Simulation summary

Task: estimate the PBEsol result for Mg2ZrRh (I4/mmm) (remark: without LO-TO splitting).
Answer: highest phonon wavenumber at q = 0 (without LO–TO splitting) 287 cm-1

Task: estimate the PBEsol result for Ag2 As1 S3 (Imm2) (remark: without LO-TO splitting).
Answer: highest phonon wavenumber at q = 0 (without LO–TO splitting) 359 cm-1

Q: What does SevenNet-l3i5 (machine-learned potential) give for F4 Li1 V1 (Cmmm) (remark: without LO-TO splitting)?
A: The highest phonon wavenumber at q = 0 (without LO–TO splitting) is 526 cm-1.

Task: estimate the PBEsol result for Y4Ga2N (I4/mmm) (remark: without LO-TO splitting).
Answer: highest phonon wavenumber at q = 0 (without LO–TO splitting) 473 cm-1

Q: What does PET-MAD-S 1.6 (machine-learned potential) give for Ag2 Al3 Cu7 (Imm2) (remark: without LO-TO splitting)?
A: The highest phonon wavenumber at q = 0 (without LO–TO splitting) is 294 cm-1.

Q: What does MACE-MPA-0 (machine-learned potential) give for Hf2AgCu (P4mm) (remark: without LO-TO splitting)?
A: The highest phonon wavenumber at q = 0 (without LO–TO splitting) is 148 cm-1.

Task: estimate the PET-OMat-S (machine-learned potential) result for Au7 Pd5 (C2/m) (remark: without LO-TO splitting).
Answer: highest phonon wavenumber at q = 0 (without LO–TO splitting) 172 cm-1

Task: estimate the r2SCAN result for MnPtCuAl (F-43m) (remark: without LO-TO splitting).
Answer: highest phonon wavenumber at q = 0 (without LO–TO splitting) 271 cm-1